{"compound": "(011)-oriented monoclinic dibarium titanate surface", "method": "DFT-r2SCAN", "surface formation energy [J/m²]": 0.70}
{"compound": "tetragonal NaLiCa4Sb2O2", "space_group": "I4/mmm, #139", "method": "r2SCAN+rVV10", "total magnetic moment per atom [Bohr magnetons per atom]": 0.00}